First-principles data

| Formula | Case | Theory | Remark | Result |
|---|---|---|---|---|
| Ge(100)-(2×1), with one H on each dimer atom | reaction Ge-H* + SiH2Cl2 → Ge-Cl* + SiH3Cl (ligand's swap with surface hydrogen), 1.28 nm² cell | transition-state theory on HSE06-D3(BJ)//r²SCAN+rVV10 | not checked against measurements | log₁₀ of the first-order rate constant for reaction from the adsorbed state, in s⁻¹, at 300 °C 0.8; log₁₀ of the first-order rate constant for reaction from the adsorbed state, in s⁻¹, at 400 °C 2.5 |
| β-Si3N4(0001) with 6.0 NH2 and 6.0 NH per nm² | etch step (*N)2TiF2 + HF(g) + H2O(g) → (*N)TiF3 + *NH + H2O(g) (HF breaking the Ti-N back bond, with H2O as the proton's relay; once the site has reacted with 1 HF; Ti in place of the reacting Si atom; the site also has a dative bond to *NH2), 1.50 nm² cell | transition-state theory on r²SCAN+rVV10 | this method missed its lab check on barriers | log10 of the first-order rate constant in s⁻¹ for reaction of the adsorbed reactant at 25 °C -0.5; log10 of the first-order rate constant in s⁻¹ for reaction of the adsorbed reactant at 250 °C 4.6; log10 of the first-order rate constant in s⁻¹ for reaction of the adsorbed reactant at 600 °C 7.3 |